DFT results

With PBEsol, we obtain for C at the asymmetric 33.6° grain boundary (-2 -13 5)/(-3 -3 2) (Σ33) in bcc Mo (lowest arrangement found, 2.86 solute atoms per nm²) (remark: not checked against measurements; a lower structure may exist) a per-solute average segregation energy vs. the ground-state site in bulk Mo, negative if bound of -2.31 eV.

Calculations on the N_O defect in a-In-Zn-O (In/Zn = 5/1) (charge +1, as N bonded to an O, with O bonded to Zn at 2.06 Å, In at 2.30 Å, In at 2.44 Å, In at 2.61 Å, and N bonded to Zn at 1.97 Å, In at 2.21 Å, In at 2.43 Å) with r2SCAN (remark: a learned potential made the glass) yield an O-N bond length of 1.613 Å, a highest harmonic wavenumber of the defect with the host atoms frozen of 640 1/cm, a Bader charge on that O atom of -0.92 e and a Bader charge on that N atom of -0.93 e.

Calculations on tricarbonyl(trimethylenemethane)ruthenium adsorbed on a full inhibitor layer of benzotriazole (bound by benzotriazole → C6H5N3*; 1.9 per nm²), less one molecule per cell, on bare ruthenium(0001) (1.57 nm² cell, gas at 10 Pa) with transition-state theory on r²SCAN+rVV10 (remark: not checked against measurements; with estimated vibrations) yield a log10 of the fractional coverage of physisorbed or chemisorbed intact molecules in equilibrium with the gas at 250 °C, not counting reactions of 0.0.

Calculations on the O-transfer step from adsorbed HCOOH to the Cu(111) surface, HCOOH* → CHOH* + O* with rev-vdW-DF2 (remark: this method missed its lab check) yield a barrier height from the adsorbed reactant to the transition state of 1.87 eV and an ETS relative to the gas-phase reactant of 1.45 eV.

With rev-vdW-DF2, we obtain for Si in place of one Al atom 4.2 Å below the Al/Ru-terminated RuAl(110) surface a height of the silicon atom over the uppermost atoms of the pristine surface of -4.23 Å, a Si displacement from the ideal lattice site of 0.01 Å, a Si–Ru NN distance of 2.52 Å, a Si–Al NN distance of 3.01 Å, a Bader net atomic charge Q(Si) of 0.61 e and a maximal displacement magnitude among host atoms of 0.07 Å.

Calculations on a surface O atom (bonded to Al, and to Si of the adsorbate; accepting an H bond from O; 0.4 Å below the adsorbate-free surface's top heavy atom) beside reacted SiMeCl3 (split into CH3Cl2Si (on O) and Cl (with no bond to the surface)) on non-crystalline Al2O3 carrying 7.2 OH per nm² of surface (coverage 0.90 per nm²) with HSE06 ΔSCF on r²SCAN+rVV10 geometries (remark: its lab check passed, but had no case like this; one small patch, and a learned potential made the glass; the surface is metastable, as it has a lower form; other products may be lower) yield an O 1s core-level binding energy (CLBE, from the surface's pre-adsorption vacuum level, aligned to one measured peak) of 536.64 eV and an EB(O 1s) − EB(substrate O 1s) of 0.65 eV.

With PBEsol on HSE06 geometries, we obtain for a vacancy–hydrogen defect pair (V_{Si}–H_{i}) in silicon (charge -1, spin 1, about C3v symmetry, nucleus: Si with 4 Si at 2.36 to 2.37 Å, 2.37 Å from the atom with the most spin, mean of 6 alike) (remark: the ground state is unsure; the isotropic part lacks core polarization) a ²⁹Si isotropic hyperfine coupling constant of -8.46 MHz and an anisotropic ²⁹Si hyperfine constant b (A∥ = a + 2b) of -2.21 MHz.

Calculations on gaseous MnBr(CO)3⁻ (anion of: bromotricarbonylmanganese) with ωB97M-V//ωB97X-D3(BJ) yield a spin degeneracy of the electronic ground state of 2.